Simulation summary

Calculations on K3Tl5Br8 (R-3m) with r²SCAN+rVV10 yield a rms displacement along one axis at 298 K (K) of 0.179 Å, a rms displacement along one axis at 298 K (Tl) of 0.189 Å and a rms displacement along one axis at 298 K (Br) of 0.188 Å.
With r²SCAN+U, we obtain for F8 Hf1 V2 (C2/m) a rms displacement along one axis at 298 K (Hf) of 0.088 Å, a rms displacement along one axis at 298 K (V) of 0.085 Å and a rms displacement along one axis at 298 K (F) of 0.119 Å.